First-principles data

According to r2SCAN+SOC, SnCu2Sc2 (#65) has a volume of 18 A^3/atom.
According to GGA-PBEsol, a (100) slab of AgAuPd (~9 Å thick, indexed on the ordered crystal's axes, outermost Ag replaced by Cu) has a density of electronic states g(E) within roughly 0.2 eV on either side of the Fermi level of 0.387 states/eV per atom.
According to OFR2, Be2GeSiAs4 (I-4) has an E_f of -0.2 eV per atom.
At the r²SCAN level, Au substituting for Rh in Mg2NbRh4In (P4/mmm) (1 in 16) shows a substitution energy E_sub of 1.3 eV.
At the PET-OMat-S (machine-learned potential) level, TaTiSb (#139) shows an E_f of -0.3 eV per atom.
According to rVV10, a sheet of HfTeHI (R3m) (3 layers) has a cleavage energy of 0.5 J/m^2.
At the r2SCAN+rVV10 level, a (110)-oriented ZnPt5Co4 surface (#123) (5.7 Å thick film) (remark: doubtful) shows a spin polarization near the Fermi level of -52.90 %.
According to EAM (force field), W5Mo7 (C2/m) has a lowest ω_opt(Γ) (< 0 if imaginary) of 96.89 1/cm.